r²SCAN+rVV10 predicts that a surface Mo atom (bonded to 10 Mo, and to C of the adsorbate; level with the adsorbate-free surface's top heavy atom; one of 3 alike) beside intact adsorbed CoCp2 on bare Mo(110) surface (0.89 nm⁻² coverage) (remark: partly dissociated, with a bond stretched by over 18%) has a minimum Mo–Mo bond length of 2.68 Å, a longest Mo–Mo bond length of 3.18 Å and a bond length between surface Mo and adsorbate C of 2.16 Å.